Crystal, Symmetry, Theory, Result
La3NaS3Si, I4_132, DFT-HSE06, calculated bandgap 0.19 eV
As4Br2F4Ir4Sr5, I4/mmm, DFT-r2SCAN, bulk modulus 57 GPa